Sr3FeScO6 (space group No. 167) was studied in hybrid DFT (HSE06), where its computed bandgap energy equals 3.41 eV.
Within hybrid DFT (HSE06), K5In3F14 (space group No. 128) is found to have a computed bandgap energy of 7.03 eV.
La2RuPd (space group No. 123) was studied in DFT (r2SCAN), where its computed bandgap energy equals 0.00 eV.
Within hybrid DFT (HSE06), Rb4Be3O5 (space group No. 15) is found to have a computed bandgap energy of 4.59 eV.